Crystal, Symmetry, Case, Theory, Result
Al3BN4, I-42m, -, DFT-r2SCAN, clamped-ion permittivity ε∞ computed with the r2SCAN functional 4.46
In4SeS5, Pmmn, -, "HSE06 with spin-orbit coupling where it matters, at 300 K", valence-band DOS effective mass md* from HSE06 1.69 m₀
Ba3SrO4, Pm-3m, (210) surface, DFT-r2SCAN, surface energy σ 0.63 J m⁻²
MgAs4, P41212, -, DFT-HSE06, calculated smallest direct gap 1.48 eV
Gd2Ti2O5Se2, I4/mmm, -, DFT-r2SCAN, volume 16.0 Å^3/atom
Ti4Co7Si4, P-43m, -, DFT-r2SCAN, bulk modulus B0 208 GPa
In7AlAs8, P2_13, -, r2SCAN+rVV10, mass density 5.43 g/cc; formation energy with respect to competing phases 3 meV per atom; cohesive energy of the solid 3.31 eV/atom
KBaScPoO6, P4/nmm, -, DFT-r2SCAN, mass density 6.13 g/cc; formation energy with respect to competing phases -60 meV per atom; cohesive energy of the solid 4.90 eV/atom